{"formula": "orthorhombic VTiSrBaO6", "sg": "Pmmm", "xc": "WC", "remark": "doubtful: the cell and its end members may not have kept one structure", "energy of mixing from Sr2TiVO6 and Ba2TiVO6 in the P4/mmm structure [meV/atom]": 4.274}